Simulation summary

formula	space group	case	method	shortest Si–Si distance [angstrom]	d_min(Si–Ti) [angstrom]	shortest Ti–Ti distance [angstrom]
pentatitanium trisilicide	#193	randomly distributed Ti_Si substitutional defects, 17% of Si sites, equivalent to 6.2 per 100 total lattice sites	PBEsol	2.75	2.50	2.47